DFT results

Crystal; Symmetry; System; Method; Remark; Result
Cu₂PbO₂; C2/c; +4.5% shear, axes [100] and [010]; DFT (PBE); -; "mean distance to the nearest neighbour 1.954 Å; shortest distance from Pb to its first shell of neighbours 2.312 Å; longest distance from Pb to its first shell of neighbours 2.546 Å"
K₆CoGe₂O₈; P1̄; -; PBE+U; -; largest spin moment on one atom 2.660 μB
SnSi₇; Amm2; in the GeSi₇ lattice; DFT (PBEsol); doubtful; density of states within about 0.2 eV of the Fermi level 0.036 states/eV per atom
Sr₃Nb₂TiO₉; P3̄m1; [0001] axis strained uniaxially by -0.75%; MACE-MPA-0 (machine-learned potential); -; "energy relative to the unstrained cell 0.426 meV/atom; uniaxial stress, positive in tension -1.383 GPa"
TlGa2As3; I-4m2; -; DFT-LDA; -; lowest optical phonon at the zone centre (negative if imaginary) 39.09 cm⁻¹
spinel Co₂SiO₄; -; (110) biaxial strain, ε = +1.6%; PET-OMat-S (machine-learned potential); -; "energy relative to the unstrained cell 5.034 meV/atom; mean in-plane stress, positive in tension 5.070 GPa"
MgZn3O4; R3m; -; DFT (PBEsol); -; volume 11.9 Å³ per atom
ScSbSe₂Te; -; sheet; HSE06+D3(BJ); -; computed smallest direct gap 1.044 eV